DFT results

We ran HSE06+BSE on lime (CaO) ((111) in-plane biaxial strain of -0.8%) and found that its lowest direct exciton binding energy is 0.481 eV, its photon energy of the first optically allowed exciton resonance is 5.120 eV and its index of refraction at 589 nm (excitons included) is 2.044. Experimentally, unstrained CaO (Fm-3m) has a refractive index of 1.837 (single crystal, at 589 nm, 298 K).
When monoclinic Cs3RbK2Au3Cl3 [Cm] is calculated with PBEsol, the static ε$_r$ is 6.
We ran PBEsol on Na$_2$HgSe$_2$ [I4/mmm, No. 139] ((001) in-plane biaxial strain of -1.6%) (remark: without LO-TO splitting) and found that its highest phonon wavenumber at q = 0 (without LO–TO splitting) is 256 cm^-1.
When TiAlH$_6$ [R-3, No. 148] is calculated with PET-OMat-S (machine-learned potential) (remark: doubtful: it relaxed to a cell whose proportions differ from the given one's by over 8%; without LO-TO splitting), the highest phonon wavenumber at q = 0 (without LO–TO splitting) is 1833 cm^-1.
We ran MS1 on GeSi$_2$ [P3m1, No. 156] and found that its atomic volume is 21 Å3/atom.
We ran r²SCAN on Bi$_3$SbO$_2$Te$_4$ [Cm, No. 8] and found that its atomic volume is 30 Å3/atom.
We ran r²SCAN on monoclinic ordered Cd0.25Hg0.75S0.25Se0.25Te0.5 [Cm] and found that its atomic volume is 31 Å3/atom.
When ZnCd3SeTe3 [Pmm2] is calculated with PBEsol, the lowest Γ-point phonon frequency excluding acoustic modes (imaginary reported as negative) is 29.99 cm^-1.
When BaSrCa2Sb2O [I4mm] (-2.4% biaxial strain in the (001) plane) is calculated with PBEsol, the lowest Γ-point phonon frequency excluding acoustic modes (imaginary reported as negative) is 63.66 cm^-1.
We ran PET-MAD-S 1.6 (machine-learned potential) on CuAsSe [P-3m1, No. 164] and found that its elastic constant C$_{44}$ is 18.90 GPa, its ν$_H$ is 0.352, its longitudinal sound speed in the polycrystalline material is 4.177 km s⁻¹, its shear sound speed (polycrystalline) is 1.997 km s⁻¹ and its Debye temperature from elastic constants is 239.7 K.
We ran HSE06 on A15 Ta$_3$Au (+1% [001] uniaxial strain, lateral dimensions fixed) and found that its calculated band gap is 0.0 eV. In the lab, unstrained Ta3Au (A15, Pm-3n) shows a band gap of 0 eV (a metal, no gap).
When chromium tetraboride [Immm, No. 71] is calculated with PBEsol+DMFT, the largest long-lived d-shell local moment in the paramagnetic state is 0.000 Bohr magnetons, the highest instantaneous on-site magnetic moment of the d electrons is 1.779 Bohr magnetons and the quasiparticle mass enhancement is 1.107.
We ran r²SCAN on Si$_4$CGe$_3$ [Amm2, No. 38] (pressurized to 3 GPa) and found that its a is 3.705 Å, its unit-cell edge length b is 7.377 Å, its lattice constant c is 10.49 Å, its mass per unit volume is 3.966 g/cm^3, its nearest-neighbor distance averaged over all atoms is 2.146 Å and its shortest bond length from Si to its first coordination sphere is 1.958 Å.
When L12 PtNi$_3$ [Pm-3m, No. 221] (ε$_{biax}$ = +1.5% in the (001) plane, all other strains zero) is calculated with WC, the electronic DOS in a window of about ±0.2 eV centered on the Fermi energy is 1.659 states/eV per atom, the mean carrier speed at the Fermi energy is 2.507 10⁵ m/s, the spin polarization ratio near the Fermi energy is -65.96 % and the maximum atom-resolved spin moment is 0.740 Bohr magnetons.
We ran vdW-DF2 on Ti$_2$Mo$_2$Ru [I4/mmm, No. 139] (remark: doubtful: it includes the strain energy of another functional's geometry) and found that its E$_{form}$ is -0.4 eV/atom.
We ran HSE06 on AgMnO$_2$ [C2/m, No. 12] ((100) in-plane biaxial strain of -2%) (remark: not the ground state) and found that its maximum atom-resolved spin moment is 3.493 Bohr magnetons, its elastic strain energy is 7.074 meV/atom and its average of the two in-plane principal stresses (tension taken as positive) is -4.354 GPa.
We ran r²SCAN+D3(BJ) on ScIn$_3$Te$_6$ [R3, No. 146] (remark: doubtful: the gap is so narrow that the bands may be inverted) and found that its average electron effective mass is 0.22 m₀.
We ran PBEsol on Al2B3N5 [I-4m2] (at 2 GPa) and found that its calculated minimum direct band gap is 3.154 eV.
We ran r²SCAN+SOC on Ir$_2$Rh$_2$Cu [Cm, No. 8] (pressurized to 5 GPa) and found that its electronic DOS in a window of about ±0.2 eV centered on the Fermi energy is 0.943 states/eV per atom.
We ran HSE06 on NaMgAsO$_4$ [I-4, No. 82] (pressurized to 10 GPa) and found that its calculated band gap is 6.2 eV.
When AuGeAs [R3m] is calculated with PET-MAD-S 1.6+D3(BJ) (machine-learned potential), the atomic volume is 24 Å3/atom.
When ZrZnGa2 [P4/mmm] (at 1.5 GPa) is calculated with HSE12s+SOC, the lowest Γ-point phonon frequency excluding acoustic modes (imaginary reported as negative) is 132.4 cm^-1.
When Li$_2$TlI$_3$ [P-4m2, No. 115] (pressurized to 4 GPa) is calculated with PBEsol, the average ε$_∞$ is 5.051, the orientationally averaged refractive index in the long-wavelength limit is 2.247, the linear birefringence (e-ray index minus o-ray index) is -0.109 and the lowest Γ-point phonon frequency excluding acoustic modes (imaginary reported as negative) is 11.60 cm^-1.
We ran PBEsol on ZnSc2SSe3 [P1] and found that its static ε$_r$ is 10.
We ran PBEsol on MgZn$_3$Se$_3$Te [P3m1, No. 156] ((11-20) in-plane biaxial strain of +0.5%) (remark: without LO-TO splitting) and found that its highest phonon wavenumber at q = 0 (without LO–TO splitting) is 299 cm^-1.
When Ga$_3$PO$_7$ [R3m, No. 160] is calculated with r²SCAN+D4, the E$_{form}$ is -2.3 eV/atom.
When fluorite-type AuIn$_2$ (+1.6% axial strain in the [111] direction) is calculated with HSE06, the electronic DOS in a window of about ±0.2 eV centered on the Fermi energy is 0.306 states/eV per atom, the mean carrier speed at the Fermi energy is 13.58 10⁵ m/s and the σ (uniaxial, tension positive) is -0.059 GPa.
We ran HISS on GaSc$_2$Al$_2$N$_5$ [C2, No. 5] and found that its Hill shear modulus is 78.87 GPa, its polycrystalline Young's modulus (Hill) is 207.8 GPa, its largest normal-mode wavenumber at the simulation cell's Brillouin-zone center is 709.4 cm^-1, its enthalpy of mixing ΔH$_{mix}$ from the I-4 end members GaAl$_4$N$_5$ and GaSc$_4$N$_5$ is 48.30 meV/atom, its ν$_H$ is 0.318 and its longitudinal sound speed in the polycrystalline material is 8.656 km s⁻¹.
We ran RPA@r²SCAN on ordered NiGa$_{0.5}$Al$_{0.5}$ [Fm-3m, No. 225] and found that its E$_{form}$ is -0.5 eV/atom.
We ran PBEsol on Ti$_3$VCN$_3$ [Pmm2, No. 25] and found that its B$_0$ is 302 GPa.
When Cs$_3$RbCu$_2$P$_2$ [Pm, No. 6] is calculated with PBEsol, the calculated band gap is 0.7 eV.
When ordered Mg$_{0.5}$Cd$_{0.5}$O [Pmmn, No. 59] (at the lattice parameters of MgZnO$_2$) is calculated with HSE06, the calculated minimum direct band gap is 4.221 eV.